HSE gives ZnNa$_{2}$Br$_{4}$ in Pnma a calculated energy gap of 5.13 eV.
r²SCAN gives the (-121) surface of ScTi9N9 in P-1 (remark: on (−121), with the saddle 0.39 eV below the gas) a dissociative adsorption barrier of gas-phase H$_{2}$O (r2SCAN) of 0.00 eV.
r²SCAN predicts that Ba$_{2}$Zn$_{2}$P$_{2}$O$_{11}$Te in P2$_{1}$/c has a ΔH$_{f}$ of -2.42 eV per atom.
HSE predicts that HgP$_{2}$ in P4$_{3}$2$_{1}$2 has a calculated energy gap of 1.83 eV.